r2SCAN meta-GGA run on AlIr4Si3Sr2(101) surface in P-4m2, tetragonal, outermost layer IrAl, subsurface IrSi finished: WF = 4.75 eV
HSE06 hybrid DFT run on Mg2P2Se6 in R-3, rhombohedral, P vacancy finished: (+/0) level relative to the valence band maximum = 1.82 eV, (+/0) level's depth below the conduction band minimum = 1.19 eV, (0/−) level relative to the valence band maximum = 2.01 eV, (0/−) level's depth below the conduction band minimum = 1.00 eV, (−/3−) level relative to the valence band maximum = 2.38 eV, (−/3−) level's depth below the conduction band minimum = 0.63 eV